Computed values

With r2SCAN, we obtain for Y2Fe2Si2C [#12] a high-frequency edge of the phonon DOS of 845 cm^-1, a first moment of the normalized phonon density of states of 279 cm^-1, a Θ_D from the first moment of the phonon DOS of 535 K, a largest phonon DOS gap of 342 cm^-1, a zero-point vibrational energy of 51.9 meV atom⁻¹ and a constant-volume specific heat capacity at 298 K of 0.413 J/(g K).
Calculations on ordered GeTe0.75Se0.25 [#160] with r2SCAN+rVV10 yield a high-frequency edge of the phonon DOS of 200 cm^-1, a frequency of the highest longitudinal optical (LO) mode at the Γ point of 184 cm^-1, a first moment of the normalized phonon density of states of 108 cm^-1, a Θ_D from the first moment of the phonon DOS of 207 K, a largest phonon DOS gap of 0 cm^-1 and a zero-point vibrational energy of 20.1 meV atom⁻¹.